Simulation summary

W/o-Hf0.5Zr0.5O2/W stack in short circuit ((001)-oriented Pca2_1 film, (110)-oriented metal), 8 cation planes thick, ordered alloy, bcc W strained to fit the film, abrupt single-domain model, polarization counted from cubic fluorite, with Ta in place of all the outermost cations and 1/2 O added for each outermost cation at its top interface, at the bottom electrode; PBEsol with a finer k-mesh on r²SCAN+rVV10 geometries (remark: the same calculation in r2SCAN+rVV10 missed its lab check; includes any change in the interface's bonding); change in electron Schottky barrier height on polarization reversal (P away from minus toward the electrode) -0.48 eV
the reaction SiClI* → SiI* + Cl* on Co/Si-terminated CoSi2(110); r²SCAN+rVV10//rev-vdW-DF2 (remark: not checked against measurements); reaction energy with each species adsorbed separately -0.49 eV
alpha-alumina (R-3c, no. 167), Sc(Al) defect, charge -1, spin 1/2, about C1 symmetry, nucleus: O with 3 Al at 1.81 to 1.95 Å and 1 Sc at 2.19 Å, 2.19 Å from the atom with the most spin, the highest in isotropic coupling's size of 3 such; PBEsol on HSE06 geometries; isotropic ¹⁷O hyperfine constant A_iso -21.6 MHz; anisotropic ¹⁷O hyperfine coupling constant b (A∥ = a + 2b) -0.96 MHz; nuclear quadrupole coupling constant of ¹⁷O 2.60 MHz; Voronoi spin population of the atom 0.015 electrons
polar o-HfO2 with 6.25% of the cations replaced by Er and 1.56% of the O sites left vacant as compensation, (001)-oriented film at +2% epitaxial strain, biaxial, one Hf30Er2O63 special quasirandom structure, uniform switching through the t-phase; DFT (LDA) (remark: not checked against measurements; the tetragonal structure is no minimum here, so the path may pass by others); polarization reversal barrier 60.6 meV per formula unit; energy offset of the reversed-polarization state from the starting state, without dopant migration 12.8 meV per formula unit; spontaneous polarization Ps (half the switched charge along c) 46.7 μC/cm²
a Si dangling bond (backed by three Si) near the interface of HfO2 on Si(001), 0.7 Å into the Si from interface 2, the lower (001) face of Si against HfO2, total charge 0, reaction: Si-H + HF → Si-F + H2; r²SCAN+rVV10 (remark: one path at one site in one model; not checked against measurements); Ea (forward) 1.56 eV; activation energy of the reverse reaction 2.31 eV; reaction energy (negative = exothermic) -0.75 eV
the reactant complex of the gas-phase oxidative addition IrCp(CO) + Cl2 → IrCpCl2(CO), triplet; PW6B95-D3(BJ)//ωB97X-D3(BJ) (remark: not checked against measurements; strong spin-orbit coupling is left out); 298 K enthalpy referenced to the isolated reactants -4.8 kJ mol⁻¹
amorphous In-Ga-O with In:Ga = 2:1, O atom (bonded to 2 In and 2 Ga; 3.62 Å from the defect) at interstitial H (charge -1; as a hydroxyl; nearest metals In at 2.4 Å, Ga at 2.4 Å, In at 2.6 Å, In at 2.6 Å and In at 3.1 Å); DFT-r2SCAN (remark: such values missed their lab check; a learned potential made the glass; metals trap two of the electrons, and in HSE06 such forms are almost never as stable as charge +1; includes a lasting rearrangement of the glass); ¹⁷O quadrupolar coupling constant C_Q 3.22 MHz; quadrupolar asymmetry parameter ηQ 0.83
Br-covered Si(100)-p(2×1) with all dimers doubly occupied (one Br per dimer Si), Al atom (in CH3AlCl; bonded to C and Cl, and to Br of the surface) of reacted AlMe2Cl (split into CH3AlBrCl (with Br from the slab, with no bond to the surface) and CH3 (on Si)), adsorption density 0.85 nm⁻²; r²SCAN on r²SCAN+rVV10 geometries (remark: other products may be lower); ground-state QTAIM charge of Al 2.28 e; final-state Bader charge of Al, including the core-hole charge 2.23 e; Bader electrons gained by the adsorbate upon core-hole creation (overestimates the charge transfer) 0.54
nitrogen dangling bond with three Ga neighbours plus an added H atom, near the interface of Si3N4 grown on the polar faces of GaN, 1.0 Å into the GaN from its (000-1) nitrogen-face interface with Si3N4 (interface 2); DFT-r2SCAN (remark: one site in one model; the defect moves or rebonds away from this site; a lower structure may be missing; not checked against measurements); passivation energy referenced to molecular H2 (negative = exothermic, EF at mid-gap of GaN) -1.02 eV
amorphous In-Zn-O with In:Zn = 1:2, O atom (of a hydroxyl; neighbours Zn at 1.95 Å (which has 4 O), Zn at 1.97 Å (4 O), Zn at 2.03 Å (4 O); H at 1.028 Å; 1.03 Å from the defect) at interstitial H (charge +1; as a hydroxyl; nearest metals Zn at 2.3 Å, Zn at 2.4 Å, Zn at 2.6 Å, Zn at 2.6 Å and Zn at 2.6 Å), broadened by 1 eV, energy scale aligned to the experimental peak of ZnO; r²SCAN with half a core hole (remark: not checked against measurements; a learned potential made the glass); maximum cross-section σ_max of the 1st of 2 O K-edge absorption peaks 1.02 Mb; absolute height of the 2nd of 2 peaks in the oxygen K-edge absorption spectrum 1.28 Mb
V_O–N complex near the a-Al2O3/β-Ga2O3(-201) interface, 0.7 Å into the a-Al2O3 from interface 2; DFT-HSE06 (remark: one site in one model); total spin magnetisation in charge state +1 0.00 μB; d(N–O), shortest bond of the N atom, q = +1 1.517 Å; atomic charge of N in the intrinsic atomic orbital basis, charge state +1 -0.57 e
SiH2Cl2 adsorbed on Si-terminated TaSi2(10-12) precovered with 9.2 Cl per nm², 1.53 nm² surface supercell; RPBE//rev-vdW-DF2 (remark: the same calculation in rev-vdW-DF2 missed its lab check on clean surfaces; the surface itself rearranges; the layer rearranges into a lower form than its reference; it may split as it lands; an adsorbed state may be short-lived; may include a further rebuilding of the surface; the layer is metastable; it binds differently on the clean surface); shift in adsorption energy vs. the clean surface (positive if weaker) 0.15 eV
(2×2)-O/Ir(111), 0.25 ML in fcc hollow sites, band of the bend of CH bonded to two C and Ru (the 3rd highest in wavenumber of 7 such; one mode per cell) at the reacting site after the step RuCp2 → C10H9Ru* + H* (RuCp2 dissociates at a C-H bond of a ring), 1.0 nm² supercell; DFT-PBEsol (remark: such values missed their lab check in r2SCAN+rVV10; the product may have lower forms); vibrational frequency in the harmonic approximation 1213 1/cm
amorphous In-Ga-O with In:Ga = 1:2, O atom (bonded to 1 In and 2 Ga; 3.75 Å from the defect) at interstitial H (charge -1; as a hydroxyl; nearest metals Ga at 2.4 Å, Ga at 2.4 Å, Ga at 2.5 Å, Ga at 2.7 Å and In at 2.9 Å); DFT-r2SCAN (remark: not checked against measurements; a learned potential made the glass; metals trap two of the electrons, and in HSE06 such forms are almost never as stable as charge +1; includes a lasting rearrangement of the glass; without the cell's charged background, about 0.2 eV higher per unit of positive charge; with the core hole its sign may differ); initial-state O 1s binding energy relative to the average for oxygen in the defect-free film -0.36 eV; change in the atom's initial-state O 1s binding energy on introducing the defect 0.01 eV
wurtzite aluminum nitride (P63mc, no. 186), Zr(Al)-H(i) complex, charge -1, Cs symmetry, local vibrational mode: the 3rd highest of 3; DFT-r2SCAN; vibrational frequency in the harmonic approximation 1235 1/cm; harmonic vibrational frequency of the deuterated defect (H → D) 913 1/cm
vanadium aluminum carbide (P63/mmc, no. 194), In(i) defect; DFT-r2SCAN (remark: not checked against measurements; it pushes an atom of Al off its site); solution energy of In relative to bulk In 4.43 eV
ZnMgSe2 (P-4m2, no. 115), Li(Zn) defect, chemically ordered alloy; r²SCAN+rVV10 with HSE06 band edges + a polaron self-interaction correction (remark: such peaks were too low in GaN; this method missed its lab check on levels); emission peak energy for radiative electron capture in charge state 0 1.84 eV
bare bixbyite In2O3(111) surface, ligand transfer O* + SOF2 → O-SOF* + F*, which hands F to a top In atom (originally bonded to 5 O), surface unit cell of 1.78 nm²; rev-vdW-DF2//r²SCAN+rVV10 (remark: not checked against measurements; a higher saddle may lie on the way; a ligand has nearly transferred in the adsorbed state); activation energy from the adsorbed state 0.88 eV; effective activation energy Ea,eff (largest uphill climb from any state to a later one) 0.88 eV
diffusion of the pair of substitutional Ti and a vacancy on Al sites along the Σ3 (112)[1-10] symmetric tilt grain boundary in L12 Al3Sc; RPBE (remark: not checked against measurements; not relaxed in its magnetic state); defect segregation energy with respect to bulk Al3Sc (negative = bound) -1.22 eV
Be-Sn co-doped h-BN-like GaN (25% Be, 25% Sn of cation sites), constrained to be planar, stress-free, Ga24Be12Sn12N48 SQS supercell, one configuration; DFT (LDA) (remark: not checked against measurements); lattice parameter a 3.250 Å; c 4.838 Å
a free-standing (110) film of 2 cation layers cut from tetragonal (P42/nmc) ZrO2, indexed on a 3.6 × 3.6 × 5.2 Å cell, in-plane lattice relaxed, with areas as cut, bare; one-shot HSE06 on r²SCAN+rVV10 orbitals and geometries (remark: not checked against measurements; the film left that phase as it relaxed, and what it became depends on the search); slab energy in excess of the bulk crystal divided by the total area of both surfaces 0.565 J m⁻²; energy with respect to the bulk monoclinic (P21/c) phase 563.5 meV per cation
polar o-HfO2 with 12.5% of the cations replaced by Sc and 3.12% of the O sites left vacant as compensation, (001) film, -2% biaxial strain, Hf28Sc4O62 SQS cell, homogeneous polarization switching with polar and spacer layers interchanged; HSE06 on r²SCAN+rVV10 geometries (remark: not checked against measurements); polarization reversal barrier 63.3 meV per formula unit
borophosphosilicate glass with three B and two P to 14 Si (modelled as Si28B6P4O75), reaction P-O + HBr → P-Br + H-O of one molecule with one P-O bond, at one 1.58 Å bond picked as typical, with the attacked P bonded to 4 O, and the leaving O to 1 B and 1 P at an angle of 140° to the bond; r²SCAN on r²SCAN+rVV10 geometries (remark: the same calculation in r2SCAN+rVV10 missed its lab check on reaction energies; the glass is a bond-switching model; other bonds change too); product-state energy with the free molecule plus empty glass as the zero of energy (negative = more stable) 0.87 eV
the aqueous cleavage of the Si-O bond of Si(OH)F2-OSiH3 (a cluster model of SiO2) by HF, 2 further explicit waters, etchant at 1 mol/L, associative path; ωB97M-V/SMD//B3LYP-D4 (remark: this method missed its lab check; the change with temperature is unreliable); Gibbs free energy barrier at 80 °C (largest rise from the reactants or any preceding minimum) 45.3 kJ mol⁻¹; base-10 logarithm of the per-bond Eyring rate in s⁻¹ at 80 °C and an etchant concentration of 1 mol L⁻¹ 6.2
Cu at the Σ3 (111)[1-10] STGB of W (bcc), interstitially segregated, 5.75 solute atoms per square nanometre; PBEsol + Landauer transport (remark: the same calculation in r2SCAN missed its lab check on pure metals' clean boundaries; may not be converged); ΔγGB (specific resistance change from the clean GB) -0.46 fΩ m²; specific resistance 0.952 fΩ m²; R̄ 46.9 %; area-normalized Landauer conductance 0.4930 ×10¹⁵ S/m²
OH-saturated 4H-SiC(0001), each outermost Si carrying one OH, ordered monolayer of the aminosilane C10H17NSi (O-H* + R-SiMe2(NMe2) → O-SiMe2R* + HNMe2, R = phenyl), grafting density 2.04 molecules/nm², 1 per simulation cell; optB88-vdW on rev-vdW-DF2 geometries (remark: not checked against measurements; on the hexagonally stacked one of this polytype's two terraces; the reference surface relaxed to a lower form); monolayer formation energy per molecule from the uncoated substrate and the vapor (negative values favorable) -0.77 eV
a 2-atom Ni cluster on bare RuO2(110), lowest form found, unreacted with the surface; r²SCAN+rVV10 (remark: this method missed its lab check; rests on an intact structure that is metastable against reacting with the surface; the slab's magnetism may be an artefact); average adatom–adatom binding energy per atom of the cluster, isolated-adatom reference (positive = attractive) 0.38 eV; reaction energy for cluster(N) → cluster(N−1) + isolated adatom, all adsorbed 0.76 eV; formation energy per atom relative to the bulk metal 1.10 eV; cohesive energy per atom of the adsorbed cluster, including its bonding to the surface, vs. free atoms (positive = bound) 3.75 eV
amorphous ZnSnO3, reaction Sn-O + H2 → Sn-H + H-O of one molecule with one Sn-O bond, at one 2.18 Å bond picked as typical, with the attacked Sn bonded to 6 O, and the leaving O to 1 Zn and 2 Sn at angles of 96° and 118° to the bond; PBE0-D3(BJ) on r²SCAN+rVV10 geometries (remark: the same calculation in r2SCAN+rVV10 missed its lab check on reaction energies; a learned potential made the glass; the search is unsure in glasses with a metal; reducing the cations instead may be far more favourable; the molecule falls apart with no barrier); product-state energy with the free molecule plus empty glass as the zero of energy (negative = more stable) 1.14 eV
Sc-doped m-HfO2 (P21/c), 6.25 cat% Sc, with 1.56% compensating O vacancies, in-plane cell vectors of the polar phase's (001) plane scaled by +3% biaxial strain, own orientation of lowest energy, one special quasi-random Hf30Sc2O63 cell; r²SCAN+rVV10 (remark: not checked against measurements); ΔE vs. polar Pca21 film -112.5 meV per formula unit
YAG (Y3Al5O12) (Ia-3d), Pd on Al's site, on the 16a site with 6 O neighbours at a mean 1.92 Å; DFT-r2SCAN (remark: the spin is unsure); unpaired electron count at charge +1 0.0; unpaired electron count at charge 0 1; unpaired electron count at charge -1 2; unpaired electron count at charge -2 1; unpaired electron count at charge -3 0.0; Pd local moment for q = 0 (PAW sphere) 0.63 μB
the reaction CH3C(O)O* + O* → CH2C(O)O* + OH* on Rh(100); r²SCAN+rVV10//rev-vdW-DF2 (remark: not checked against measurements); reaction energy with each species adsorbed separately -0.19 eV
gas-phase ligand exchange Ru(Me-amd)2(CO)2 + AlH3 → RuH(Me-amd)(CO)2 + AlH2(Me-amd), Me-amd: N,N'-dimethylacetamidinate; ωB97X-D3(BJ) (ωB97X-V for some structures); molar reaction entropy ΔrS at T = 298 K and p = 1 bar 34.2 J/(mol K)